Simulation summary

Compound  Method  Volume [Å³ per atom]
β-InSe  LDA  28